Calculated properties

[r2SCAN on r2SCAN+rVV10 geometries] pristine β-Si3N4(0001), C atom (bonded to N and 3 C; C-N 1.50 Å, C-C 1.53 Å) of intact adsorbed W(NtBu)2(NMe2)2, adsorbate coverage of 0.67 per nm² (remark: the surface is metastable, as it has a lower form; partly dissociated, with a bond stretched by over 18%): Q_Bader of C (ground state) = 0.38 e, Bader charge of C with the core hole (hole charge included) = -0.68 e, change in adsorbate Bader electron population from the ground state to the core-hole state (overestimates electron transfer) = 0.22
[r2SCAN on r2SCAN+rVV10 geometries] pristine α-Al2O3(1-102), C atom (in C5H7O2; bonded to O and 2 C; one of 2 alike) of reacted acetylacetone (enol) (split into C5H7O2 (on Al) and H (on O)), adsorbate coverage of 0.82 per nm² (remark: other products may be lower): Q_Bader of C (ground state) = 0.78 e, full span of initial-state C 1s XPS shifts within the set of like atoms (highest − lowest) = 0.29 eV
[r2SCAN on r2SCAN+rVV10 geometries] α-cristobalite SiO2(101) with 2.4 OSiMe3 and 2.4 OH per nm², C atom (in a molecule with no bond to the surface; bonded to 2 H, C and Si) of intact adsorbed Si(nPr)(OMe)3, coverage 0.61 per nm² (remark: one of several forms of this termination): Q_Bader of C (ground state) = -0.71 e, Bader charge of C with the core hole (hole charge included) = -1.40 e, change in adsorbate Bader electron population from the ground state to the core-hole state (overestimates electron transfer) = 0.06
[r2SCAN on r2SCAN+rVV10 geometries] bare TiN(100), C atom (in C9H21O3Ti; bonded to 3 H and C; one of 6 alike) of the adsorbed product of the step Ti(OiPr)4 → Ti(OiPr)3* + OiPr*, coverage 0.86 per nm² (remark: not fully relaxed in its magnetic state; the product may have lower forms): Q_Bader of C (ground state) = 0.01 e, full span of initial-state C 1s XPS shifts within the set of like atoms (highest − lowest) = 0.53 eV